Calculated properties

Calculations on CsPdBr3 (space group Fmmm) with r2SCAN+rVV10 yield a mean atomic volume of 40.4 A^3/atom. With DFT (r2SCAN), we obtain for Rb4Sb2O5 (space group C2/m) a crystallographic density D$_x$ of 4.20 g/cm3 and an E$_{coh}$ of 3.65 eV per atom. With DFT (r2SCAN), we obtain for rhombohedral Sc$_3$SbO$_7$ (space group R$\bar{3}$) a crystallographic density D$_x$ of 4.89 g/cm3 and an E$_{coh}$ of 6.20 eV per atom. With DFT (PBEsol), we obtain for orthorhombic HfTiSi$_4$ (space group Amm2) an electron-phonon resistivity at 300 K of 20.1 μΩ-cm. With r2SCAN+rVV10, we obtain for monoclinic ScIn$_3$Cl$_6$ (space group P2$_1$/c) (no spin) a mean atomic volume of 28.0 A^3/atom. With r2SCAN+rVV10, for the best-conducting or the mean polarisation, we obtain for orthorhombic Hf$_3$InN (space group Cmcm) a first plasmon energy E$_p$ (best-conducting or mean polarisation) of 15.96 eV. Calculations on zincblende magnesium selenide with r2SCAN+rVV10 (remark: without LO-TO splitting) yield a top zone-centre optical mode of 277 cm^-1. Calculations on Nb5Mo2Re (space group P4/mmm) with DFT (PBE) yield a crystallographic density D$_x$ of 10.29 g/cm3, a decomposition energy ΔE$_d$ (compound minus competing phases) of -19 meV atom⁻¹, an E$_{coh}$ of 7.09 eV per atom and a density of states at the Fermi level of 0.64 per eV per atom. Calculations on hexagonal Ti$_3$Mo$_2$Ga$_3$H (space group P6$_3$/mcm) with DFT (r2SCAN) yield an enthalpy of formation of -0.41 eV per atom. With DFT (r2SCAN), we obtain for LiInBi (space group F-43m) a net magnetic moment μ of 0.00 μB/atom. With DFT (r2SCAN), we obtain for RbHTeO3 (space group P1) an enthalpy of formation of -1.32 eV per atom. With the Bethe-Salpeter equation (on r2SCAN's bands, from G0W0's gap), we obtain for hexagonal boron nitride (gap: G0W0) a calculated lowest dipole-allowed excitonic transition energy (using the G_0W_0 gap) of 5.92 eV. Calculations on rhombohedral Mg$_2$ScNbO$_6$ (space group R3) with r2SCAN, static, by perturbation theory yield a powder-averaged static SHG coefficient of 4.64 pm/V and a static SHG d$_{max}$ (parallel polarizations) of 9.89 pm/V. Calculations on orthorhombic KLiF$_2$ (space group Pbca) with r2SCAN, of the electrons alone, at long wavelengths yield an optical birefringence of 0.003 and an index of refraction (n) of 1.396. With DFT (r2SCAN), we obtain for rhombohedral potassium bromate (KBrO$_3$) (space group R3m) a maximum electromechanical coupling coefficient k_t² of 39.8 %, a maximum longitudinal piezoelectric coefficient d$_{33}$ of 44.7 pC/N, a maximum longitudinal piezoelectric stress coefficient of 0.87 C m⁻², a highest e$_{31}$,f of a substrate-clamped film of 0.28 C m⁻², a highest longitudinal piezoelectric g constant of 535.9 mV m/N and a maximum energy harvesting figure of merit e$_{31}$,f²/ε of 0.9 GPa. Calculations on KCdScTe3 (space group Cmcm) with DFT (PBEsol) yield a crystallographic density D$_x$ of 5.11 g/cm3. With DFT (r2SCAN), we obtain for rhombohedral UZrC$_2$ (space group R$\bar{3}$m) a net magnetic moment μ of 0.00 μB/atom. Calculations on orthorhombic Ca$_3$Au$_2$Zn$_4$Ga$_5$ (space group Immm) with a learned potential, quasi-harmonic to first order, on a structure that the potential relaxed and DFT didn't yield an α$_L$ (directional avg., 300 K, ML potential) of 23.3 10⁻⁶/K, a Grüneisen γ (300 K, ML potential) of 2.02, an α$_V$ K$_T$ (300 K, ML potential) of 4.23 MPa/K, a lattice thermal expansion coefficient (1/a)(da/dT) at 300 K with an ML potential of 23.2 10⁻⁶/K, a MLIP-predicted axial thermal expansion coefficient α$_b$ at 300 K of 29.1 10⁻⁶/K and a linear thermal expansion coefficient α$_c$ at 300 K calculated with a machine learning interatomic potential of 17.6 10⁻⁶/K. With DFT (r2SCAN), we obtain for triclinic NaTe$_2$O$_6$ (space group P1) a low-frequency dielectric constant of 12.5. Calculations on ThIn3 (space group Pm-3m) with DFT (r2SCAN) yield a 300 K resistivity of 8-nm-wide square nanowires calculated with the r²SCAN functional of 22.9 μΩ-cm. With DFT (r2SCAN), we obtain for orthorhombic ZnGa$_2$As$_3$H$_3$Se (space group Cmc2$_1$) a mean atomic volume of 19.3 A^3/atom. Calculations on AlIBr4Cl4 (space group P1) with rev-vdW-DF2 yield an enthalpy of formation of -0.68 eV per atom. Calculations on monoclinic WB$_2$O$_6$ (space group Cm) with DFT (PBEsol) yield an enthalpy of formation of -2.30 eV per atom. With r2SCAN+rVV10, for the best-conducting or the mean polarisation, we obtain for monoclinic Lu$_2$C$_2$Te (space group C2/m) a first plasmon energy E$_p$ (best-conducting or mean polarisation) of 17.83 eV.